DFT results

r2SCAN predicts that the (010) facet of Mg5Pd6Si (space group Cmmm) (remark: on (010), S next to Mg, H to Pd) has an E_a(H2S* dissociation, r2SCAN) of 0.13 eV and a r2SCAN transition-state energy for H2S dissociation of -0.22 eV.

r2SCAN predicts that the (112) facet of Co5Ni2 (space group C2/m) (remark: on (112), S nearest to Co and Ni, H to Co) has an E_a(H2S* dissociation, r2SCAN) of 0.11 eV and a r2SCAN transition-state energy for H2S dissociation of -0.55 eV.

r2SCAN predicts that the (011) facet of MnP-type PdSi (remark: on (011), nearest to Si) has an E_a(H2S* dissociation, r2SCAN) of 0.07 eV and a r2SCAN transition-state energy for H2S dissociation of -0.22 eV.

r2SCAN gives the (110) facet of Pd3Te2 (space group Cmcm) (remark: on (110), next to Pd) an E_a(H2S* dissociation, r2SCAN) of 0.64 eV, a r2SCAN E_act for surface dissociation of H2S (gas-phase initial state) of 0.21 eV, a dissociative chemisorption energy of H2S with fragments on neighbouring sites at the r²SCAN level of 0.03 eV and a r2SCAN transition-state energy for H2S dissociation of 0.21 eV.

r2SCAN gives the (111) facet of Pd6PbTe (space group Fm-3m) (remark: on the Pd3Pb side of (111), next to Pd) an E_a(H2S* dissociation, r2SCAN) of 0.21 eV, a r2SCAN transition-state energy for H2S dissociation of -0.3 eV and a dissociative chemisorption energy of H2S with fragments on neighbouring sites at the r²SCAN level of -1.12 eV.

r2SCAN gives the (111) facet of Cu3Au-type PtCu3 (remark: on (111), nearest to Pt) an E_a(H2S* dissociation, r2SCAN) of 0.27 eV and a r2SCAN transition-state energy for H2S dissociation of -0.34 eV.

r2SCAN gives the (51-1) facet of MnPd8Cu2 (space group C2/m) (remark: on (51−1), S next to Mn and Pd, H to Pd) an E_a(H2S* dissociation, r2SCAN) of 0.18 eV and a r2SCAN transition-state energy for H2S dissociation of -0.64 eV.

r2SCAN predicts that the (001) facet of MnPd5Cd2 (space group C2/m) (remark: on (001), next to Pd) has an E_a(H2S* dissociation, r2SCAN) of 0.22 eV and a r2SCAN transition-state energy for H2S dissociation of -0.16 eV.

r2SCAN gives the (11-20) facet of NiIrSn (space group P63/mmc) (remark: on (11−20), S nearest to Ni, H to Ir) an E_a(H2S* dissociation, r2SCAN) of 0.05 eV and a r2SCAN transition-state energy for H2S dissociation of -0.51 eV.

r2SCAN gives the (001) facet of MgPd5Te (space group P4/mmm) (remark: on (001), next to Pd) an E_a(H2S* dissociation, r2SCAN) of 0.19 eV and a r2SCAN transition-state energy for H2S dissociation of -0.13 eV.

r2SCAN gives the (0001) facet of Co2Ni (space group P-3m1) (remark: on (0001), nearest to Ni) an E_a(H2S* dissociation, r2SCAN) of 0.07 eV and a r2SCAN transition-state energy for H2S dissociation of -0.42 eV.